ωB97X-D3(BJ) run on transition structure for formation of ReClF5 and TiCl3F via gas-phase ligand exchange of ReF6 with TiCl4, doublet path, step 1 of 2 finished: titanium–fluorine distance for the bond that the reaction forms = 2.34 Å, bond order (Mayer) of the Ti–F bond formed on going from reactants to products = 0.15